Calculated properties

high-pressure spodumene (AlLiO₆Si₂)
functional: r2SCAN
E_form: -3.03 eV per atom
experiment: AlLiO6Si2 (α-spodumene, C2/c): formation enthalpy -3.1647 eV/atom (298.15 K)

Ge₂In₃IrY₃ (space group No. 189)
functional: r2SCAN
E_form: -0.82 eV per atom